Calculated properties

Q: What does SevenNet-l3i5 (machine-learned potential) give for TiWSi$_{3}$C$_{5}$ [P3m1] (-0.8% uniaxial strain along [11-20])?
A: The strain energy is 0.547 meV per atom and the σ$_{uniaxial}$ (tensile > 0) is -1.912 GPa.

Q: What does DFT-r2SCAN give for Al$_{4}$P$_{3}$As [P$\bar{4}$m2] (+2% biaxial strain in the (001) plane, other dimensions held)?
A: The min. optical phonon freq. at Γ (imag. as negative) is 106.3 1/cm.

Task: estimate the DFT-HSE06 result for Ga$_{2}$ZnRh$_{2}$Mg [P$\bar{3}$m1].
Answer: computed E$_{g}$ 0.00 eV

Task: estimate the DFT-PBEsol result for ScFrS$_{2}$ [P6$_{3}$/mmc].
Answer: Debye temperature from elastic constants 266.7 K

Q: What does PET-OMAD-S (machine-learned potential) give for CsVAs2 [Fd-3m]?
A: The ΔH$_{f}$ is -0.18 eV atom⁻¹.

Q: What does PBEsol+D3(BJ)-ATM+SOC give for Na$_{4}$Au$_{2}$PBi [Amm2]?
A: The volume per atom is 22.1 Å³ per atom.

Task: estimate the SevenNet-0 (machine-learned potential) result for InAl$_{2}$As$_{2}$Bi [P3m1].
Answer: min. optical phonon freq. at Γ (imag. as negative) 35.19 1/cm

Q: What does DFT-PBEsol give for Ca2AuGa [Fm-3m]?
A: The ΔH$_{f}$ is -0.58 eV atom⁻¹.

Task: estimate the PBEsol+D3 result for Ga5AlN5As [P3m1].
Answer: volume per atom 13.0 Å³ per atom

Q: What does DFT-r2SCAN give for AlZn$_{2}$Ba$_{2}$ [C2/m]?
A: The lattice parameter a is 7.877 Å, the unit cell dimension b is 10.42 Å, the unit cell dimension c is 4.501 Å, the density is 4.733 g/cm³, the average distance from each atom to its closest neighbor is 2.956 Å and the average distance from Zn to its 3 nearest neighbors is 2.613 Å.

Q: What does DFT-r2SCAN give for LiHg2AlSe4 [I-4] (remark: without LO-TO splitting)?
A: The ω$_{max}$(Γ) is 364 1/cm.

Q: What does BLYP give for FeSr$_{2}$O$_{2}$F$_{2}$ [I4/mmm]?
A: The DOS near E$_{F}$ (about ±0.2 eV) is 0.347 states/eV per atom, the spin polarisation in the vicinity of the Fermi level is -76.72 % and the maximum spin magnetic moment on a single atom is 2.904 Bohr magnetons.

Q: What does DFT-PBEsol give for Ba2HFI2 [P-4m2, #115] (+1.6% axial strain in the [110] direction) (remark: without LO-TO splitting)?
A: The ω$_{max}$(Γ) is 756 1/cm.

Q: What does PET-OMAD-S (machine-learned potential) give for AgTi$_{2}$ [I4/mmm] (remark: without LO-TO splitting)?
A: The ω$_{max}$(Γ) is 283 1/cm.

Task: estimate the SevenNet-0 (machine-learned potential) result for TlK$_{2}$Cl$_{3}$ [Immm] (+1.5% biaxial strain in the (100) plane, other dimensions held).
Answer: min. optical phonon freq. at Γ (imag. as negative) 35.31 1/cm

Q: What does optPBE-vdW give for IrSc$_{2}$ [I4/mmm] (remark: without LO-TO splitting)?
A: The ω$_{max}$(Γ) is 260 1/cm.

Task: estimate the DFT-PBEsol result for MnNaSe$_{2}$ [I$\bar{4}$m2] (remark: without LO-TO splitting).
Answer: ω$_{max}$(Γ) 275 1/cm

Q: What does PET-MAD-S 1.6 (machine-learned potential) give for KAgTe [P-6m2]?
A: The second-order elastic constant C$_{44}$ is 8.75 GPa, the ν (Hill average) is 0.269, the aggregate compressional wave velocity V$_{P}$ is 3.166 km s⁻¹, the v$_{t}$ (polycrystal) is 1.780 km s⁻¹ and the Debye temperature from elastic constants is 184.7 K.

Task: estimate the DFT-r2SCAN result for WTiCN [Pmn2$_{1}$].
Answer: volume per atom 10.1 Å³ per atom

Task: estimate the DFT-PBEsol result for Li$_{4}$SrP$_{2}$ [R$\bar{3}$m].
Answer: ΔH$_{f}$ -0.85 eV atom⁻¹

Task: estimate the DFT (LDA) result for LiNa$_{3}$Cs$_{2}$AsP [Pm].
Answer: volume per atom 28.8 Å³ per atom

Q: What does HSEsol give for PtRuP [F$\bar{4}$3m]?
A: The DOS near E$_{F}$ (about ±0.2 eV) is 0.258 states/eV per atom and the average electron speed at the Fermi level is 11.04 10⁵ m/s.

Q: What does DFT (LDA) give for 3R-WSe$_{2}$ [R3m] (+1% biaxial strain in the (0001) plane)?
A: The strain energy is 2.802 meV per atom and the half-trace of the in-plane stress tensor (compression negative) is 2.339 GPa.

Task: estimate the DFT (LDA) result for AlGa$_{2}$As$_{3}$ [C222$_{1}$].
Answer: directionally averaged hole effective mass (harmonic mean) 0.131 m_0, modulus of rigidity (Hill average) 44.74 GPa, Young's modulus E in the Hill approximation 111.7 GPa, ν (Hill average) 0.248 and empirically estimated Vickers hardness 6.756 GPa